wurtzite AlN (P63mc), Mo on Al's site, charge +2, spin 1/2, about Cs symmetry, nucleus: Al with 4 N at 1.85 to 1.95 Å, 3.17 Å from the atom with the most spin, mean of 2 alike by HSE06 hybrid DFT (remark: the isotropic part lacks core polarization) -> isotropic ²⁷Al HFCC 16.2 MHz, ²⁷Al anisotropic hyperfine constant b (A∥ = a + 2b) 1.59 MHz
HfZrO4 (Pc), Mg on Hf's site next to interstitial H, polar orthorhombic phase, Hf and Zr in alternate (001) planes, charge 0, spin 1/2, about C1 symmetry, nucleus: Hf with 7 O at 2.02 to 2.27 Å, 2.27 Å from the atom with the most spin by HSE06 hybrid DFT (remark: this charge is never the stable one) -> net spin within the atom's Voronoi cell -0.011 electrons, integrated p spin density inside the atomic PAW sphere -0.001 electrons, Nd↑ − Nd↓ in the atom's PAW sphere -0.011 electrons